| Formula | Case | Functional | Remark | Result |
|---|---|---|---|---|
| CHCH2CHC adsorbed on Ir(211) | - | optB88-vdW//rev-vdW-DF2 | the same calculation in rev-vdW-DF2 missed its lab check | formation energy with CH4(g) and H2(g) as reference states 3.21 eV |
| CH2CHCH adsorbed on N/Ti-terminated TiN(100) | - | optB88-vdW//rev-vdW-DF2 | the same calculation in rev-vdW-DF2 missed its lab check | formation energy with CH4(g) and H2(g) as reference states 3.74 eV |
| F on O's site in amorphous In-Ga-Zn oxide (In:Ga:Zn = 10:1:1) | at an O site originally bonded to In at 2.08 Å, Zn at 2.09 Å, In at 2.11 Å, In at 2.52 Å, Fermi level at the conduction band minimum, against ½F2 and ½O2 | HISS | a learned potential made the glass; not checked against measurements; one site in one model; may include the glass's own relaxation; the ion has left its site, so it's more like an interstitial near a neutral vacancy | energy required to form the defect in charge state -1 0.37 eV |
| fluorine interstitial (F_i) in amorphous Ga2O3 | site occupied as fluoride at defect charge -1, F shared by two Ga cations 1.95 and 2.00 Å away, electron chemical potential at the CBM, ½F2 reference state | DD-PBE0 | a learned potential made the glass; not checked against measurements; one site in one model; includes a lasting rearrangement of the glass | energy required to form the defect in charge state -1 -4.14 eV |
| adsorbed CH3C(O)2CHC(CH3)O on Ru(10-15) | - | optB88-vdW//rev-vdW-DF2 | the same calculation in rev-vdW-DF2 missed its lab check | ΔE_form with CH4, H2O and H2 gases as the energy reference 2.92 eV |
| substitutional N at the O site in amorphous InGaZnO4 | E_F at the CB minimum, chemical potentials set to half the N2 and O2 energies, oxygen site previously 1.86 Å from Ga, 1.97 Å from Zn and 2.21 Å from In | HSE06 | a learned potential made the glass; not checked against measurements, and a related check on crystals missed; one site in one model | energy required to form the defect in charge state +1 5.21 eV; energy required to form the defect in charge state -1 3.80 eV |
| Al(CH3CH(CH2)CH3)(CH3CH(CH3)O) adsorbed on Al-terminated Al3Ti(110) | - | optB88-vdW//rev-vdW-DF2 | the same calculation in rev-vdW-DF2 missed its lab check | formation energy taking Al(s), CH4(g), H2O(g) and H2(g) as the reference states 1.68 eV |
| interstitial oxygen in amorphous indium gallium oxide (In:Ga = 1:1) | at a site where it rests at charge 0 as a peroxide ion, with O bonded to Ga at 1.97 Å, In at 2.23 Å, In at 2.53 Å, and O bonded to Ga at 1.85 Å, In at 2.34 Å, Fermi level at the conduction band minimum, against ½O2 | HSE06 | a learned potential made the glass; not checked against measurements, and a related check on crystals missed; one site in one model | energy required to form the defect in charge state 0 1.11 eV; energy required to form the defect in charge state -2 -1.09 eV |
| an O vacancy near the interface of amorphous SiO2 on amorphous InGaZnO4 (model 2) | 6.4 Å into the amorphous InGaZnO4 from interface 2, at a site bonded to 2 Ga + 1 In + 1 Zn, Fermi level at the VBM of amorphous InGaZnO4, against O2 molecules | HISS | one site in one model; not checked against measurements | formation energy of the 0 charge state 4.79 eV |
| CH2 adsorbate on NiSi2(111), Si-terminated | - | RPBE//rev-vdW-DF2 | the same calculation in rev-vdW-DF2 missed its lab check | formation energy with CH4(g) and H2(g) as reference states 1.46 eV |
| adsorbed cyclo[C(CH)CHCHCHCH] on the Ni-terminated δ-Ni2Si(100) surface (axes b < a < c) | - | r2SCAN+rVV10//rev-vdW-DF2 | the same calculation in rev-vdW-DF2 missed its lab check | formation energy with CH4(g) and H2(g) as reference states 6.72 eV |
| surface-bound Mo(NH3)F3 on (001)-oriented, Mo/N-terminated beta-phase Mo2N | - | r2SCAN+rVV10//rev-vdW-DF2 | the same calculation in rev-vdW-DF2 missed its lab check | formation energy taking Mo(s), HF(g), NH3(g) and H2(g) as the reference states -5.07 eV |
| CH3N adsorbed on Si-terminated MnP-type RhSi(011) (axes b < a < c) | - | rev-vdW-DF2 | this method missed its lab check | ΔE_form with CH4, NH3 and H2 gases as the energy reference 1.37 eV |
| Ta(HCl)(NH2)Cl3* on the N-terminated ε-TaN(10-11) surface | - | RPBE//rev-vdW-DF2 | the same calculation in rev-vdW-DF2 missed its lab check | formation energy taking Ta(s), HCl(g), NH3(g) and H2(g) as the reference states -5.22 eV |
| Rh(CH3C(O)CHC(CH2)O)(acac)2 adsorbed on Rh(111) precovered with 23.5 B per nm² | 1.57 nm² cell, acac: acetylacetonate | rev-vdW-DF2 | this method missed its lab check on clean surfaces; the surface itself rearranges; the layer rearranges into a higher form than its reference, and a lower one may exist; the layer has a lower arrangement that the search missed; the search may have missed a lower arrangement of the layer | formation energy taking Rh(s), CH4(g), H2O(g) and H2(g) as the reference states 12.78 eV; coverage-induced change in adsorption energy from the clean surface (positive if weaker) -0.82 eV |
| SiBrCl2/C54-TiSi2(111) (Si-terminated) | - | optB88-vdW//rev-vdW-DF2 | the same calculation in rev-vdW-DF2 missed its lab check | formation energy w.r.t. HCl(g) + SiH4(g) + HBr(g) + H2(g) -3.38 eV |
| self-trapped-hole peroxide center with net charge +2 in amorphous In-Zn mixed oxide ([In]:[Zn] = 1:3) | on atoms within a few Å of an O site at the top of the valence band, originally bonded to Zn at 1.90 Å, Zn at 1.92 Å, Zn at 2.01 Å, Zn at 2.06 Å, Fermi level at the conduction band minimum, against the perfect film | DD-PBE0 | a learned potential made the glass; not checked against measurements, and a related check on crystals missed; one site in one model | energy required to form the defect in charge state +2 3.70 eV |
| CHCC adsorbed on Al/Sc-terminated Al3Sc(111) | - | r2SCAN+rVV10//rev-vdW-DF2 | the same calculation in rev-vdW-DF2 missed its lab check | formation energy with CH4(g) and H2(g) as reference states 4.65 eV |
| N dopant at the O site of amorphous In-Zn-O with cation ratio In:Zn = 5:1 | relative to half a molecule each of N2 and O2, electron chemical potential at the CBM, O site with original nearest neighbours Zn at 1.87, 1.91 Å and In at 2.03 Å | r2SCAN | a learned potential made the glass; not checked against measurements, and a related check on crystals missed; a single hole may be bound too weakly; one site in one model | energy required to form the defect in charge state 0 4.44 eV |
| O vacancy near an interface of the Hf0.5Zr0.5O2/SiO2/Si(001) stack | 2.2 Å into the amorphous SiO2 from interface 1, the upper (001) face of Si against SiO2, at a site bonded to 2 Si, Fermi level at the VBM of Si, against O2 molecules | r2SCAN | one site in one model; not converged with the cell's size; not checked against measurements | formation energy of the +2 charge state 7.91 eV; formation energy of the +1 charge state 6.65 eV |
| SiH2CH3 adsorbate on CoSi2(111), Si-terminated | - | RPBE//rev-vdW-DF2 | the same calculation in rev-vdW-DF2 missed its lab check | ΔE_form with CH4, SiH4 and H2 gases as the energy reference 0.01 eV |
| chlorine interstitial defect in amorphous In-Ga-Zn oxide of metal composition In:Ga:Zn = 1:2:1 | where at charge -1 it settles as chloride, Cl forming a 2.28 Å bond to Ga and a 2.57 Å bond to In, Fermi level at the bottom of the conduction band, ½Cl2 as the reference state | HISS | a learned potential made the glass; not checked against measurements; one site in one model; includes a lasting rearrangement of the glass | energy required to form the defect in charge state -1 -2.46 eV |
| adsorbed CHCHCHCHCHC on Ni(111) | - | optB88-vdW//rev-vdW-DF2 | the same calculation in rev-vdW-DF2 missed its lab check | formation energy with CH4(g) and H2(g) as reference states 6.12 eV |
| AlH(CH3)2F adsorbate on Al3Ta(110), Al-terminated | - | RPBE//rev-vdW-DF2 | the same calculation in rev-vdW-DF2 missed its lab check | formation energy taking Al(s), CH4(g), HF(g) and H2(g) as the reference states -1.05 eV |
| Cl on O's site in amorphous In-Ga-Zn oxide (In:Ga:Zn = 4:1:1) | at an O site originally bonded to Zn at 2.02 Å, In at 2.16 Å, In at 2.16 Å, In at 2.39 Å, Fermi level at the conduction band minimum, against ½Cl2 and ½O2 | HSE06 | a learned potential made the glass; not checked against measurements; one site in one model | energy required to form the defect in charge state +1 1.07 eV; energy required to form the defect in charge state -1 2.99 eV |
| oxygen interstitial defect in amorphous In-Ga-Zn oxide of metal composition In:Ga:Zn = 1:1:4 | at a site where it rests at charge 0 as a peroxide ion, with O bonded to Zn at 1.94 Å, Zn at 1.94 Å, In at 2.54 Å, and O bonded to In at 2.12 Å, Zn at 2.21 Å, Fermi level at the conduction band minimum, against ½O2 | HSE06 | a learned potential made the glass; not checked against measurements, and a related check on crystals missed; a single hole may be bound too weakly; one site in one model; a lower form of another sort isn't counted | energy required to form the defect in charge state -1 0.37 eV |
| self-trapped-hole peroxide center with net charge +2 in amorphous Ga-Zn mixed oxide ([Ga]:[Zn] = 5:1) | localized within a few Å of an O site at the valence band maximum, originally coordinated by one Ga (1.81 Å) and two Zn (1.88, 1.96 Å), Fermi level at the CBM, referenced to the defect-free film | HSE06 | a learned potential made the glass; not checked against measurements, and a related check on crystals missed; one site in one model | energy required to form the defect in charge state +2 5.50 eV |
| an O vacancy near the interface of HfO2/SiO2 on Si(001) | 3.5 Å into the amorphous HfO2 from interface 2, the first interface of SiO2 with HfO2, at a site bonded to 3 Hf, Fermi level at the VBM of Si, against O2 molecules | HSE06 | one site in one model; a nearby site is lower; a lower state of another sort isn't counted; not checked against measurements | formation energy of the +1 charge state 5.59 eV |
| CH2CHCC adsorbed on Mo(111) | - | r2SCAN+rVV10//rev-vdW-DF2 | the same calculation in rev-vdW-DF2 missed its lab check | formation energy with CH4(g) and H2(g) as reference states 3.26 eV |
| interstitial fluorine in amorphous gallium zinc oxide (Ga:Zn = 1:2) | fluoride site at q = -1, bond lengths F–Ga 1.95 Å, F–Zn 2.09 and 2.41 Å, Fermi level at the CBM, relative to ½F2 | r2SCAN | a learned potential made the glass; not checked against measurements; one site in one model | energy required to form the defect in charge state -1 -3.66 eV |
| SiH3SiH adsorbate on Mo3Si(110), Si-terminated | - | RPBE//rev-vdW-DF2 | the same calculation in rev-vdW-DF2 missed its lab check; an adsorbate has partly split | formation energy with SiH4(g) and H2(g) as reference states -1.01 eV |
| SiFI adsorbed on Ni/Si-terminated NiSi(010) (axes b < a < c) | - | RPBE//rev-vdW-DF2 | the same calculation in rev-vdW-DF2 missed its lab check; some starts fell apart, so it may be short-lived | formation energy w.r.t. HF(g) + SiH4(g) + HI(g) + H2(g) -2.45 eV |